Calculated properties

amorphous InGaZnO4 of low density (5.53 g/cm³), O atom (bonded to 1 Ga and 2 Zn; 3.59 Å from the defect) at an O vacancy holding one H (charge -1; as H on metal; the missing O was bonded to 2 In and 1 Zn; nearest metals In at 2.0 Å, In at 2.1 Å, Zn at 2.7 Å, Zn at 3.5 Å and In at 3.6 Å) by HSE06 on r2SCAN geometries (remark: such values missed their lab check; a learned potential made the glass; it may ionize in a larger cell; metals trap two of the electrons, and in HSE06 such forms are almost never as stable as charge +1) → ¹⁷O QCC (C_Q) 5.44 MHz